Calculated properties

Zr2In2Si3Te [No. 63] by r2SCAN+rVV10 → net spin moment 0.00 μB per atom
LiZr3Ni2N [No. 227] by PBEsol → net spin moment 0.00 μB per atom
CsSi27Sb3 [No. 51] by r²SCAN → net spin moment 0.00 μB per atom
Pd2AlGe2 [No. 164] by r²SCAN → net spin moment 0.00 μB per atom
Fe6Ga2B [No. 189] by r²SCAN → net spin moment 1.67 μB per atom
Ta2CTe2 [No. 164] by rev-vdW-DF2 → net spin moment 0.00 μB per atom
PtWO4 [P-1] by r2SCAN+U → net spin moment 0.00 μB per atom
Na2MoO4 [No. 2] by r²SCAN → net spin moment 0.00 μB per atom
CdS [C2/m] by r2SCAN+rVV10 → net spin moment 0.00 μB per atom
Na5AgGe2Se7 [No. 15] by HSEsol → net spin moment 0.00 μB per atom
scheelite-type KRuO4 by r²SCAN → net spin moment 0.00 μB per atom
La3Ni8P8 [No. 123] by r²SCAN → net spin moment 0.00 μB per atom